Computed values

I_Si defect in the topmost plane of the Si-terminated (011) surface of IrSi, unit cell with b < a < c; rev-vdW-DF2; height of I above the clean surface's top atoms 0.74 Å; displacement of I from the lattice site 0.75 Å; distance from I to the nearest Ir 2.75 Å; distance from I to the nearest Si 3.11 Å; Bader charge of I 0.11 e; largest displacement of a host atom 0.16 Å
Cu2O(100) with 5.6 bridging OH per nm² (a model of copper's native oxide), reaction O-H* + Ru(EtCp)(dmpd) → O-Ru(EtCp)* + Hdmpd (Ru(EtCp)(dmpd) = (2,4-dimethylpentadienyl)(ethylcyclopentadienyl)ruthenium), 1.43 nm² cell; HSE06-D3(BJ)//r2SCAN+rVV10 (remark: r2SCAN+rVV10 missed its lab check on barriers; the saddle may be that of another motion); transition-state energy (relative to the separated reactants) 0.18 eV
HfCp2Me2 adsorbed on TiN(111), with a full layer of O in the places of the next N, undissociated, 1.08 molecules/nm²; r2SCAN+rVV10 (remark: an idealized termination; a bond of the surface opens); net Bader charge on the adsorbate 0.26 e; work function change on adsorption -2.55 eV
gas-phase dissociative electron attachment e⁻ + Si(tBu)Cl3 → SiCl3⁻ + tBu; r2SCAN-D4//ωB97X-D3(BJ) (remark: not checked against measurements); thermochemical threshold energy at 0 K 0.54 eV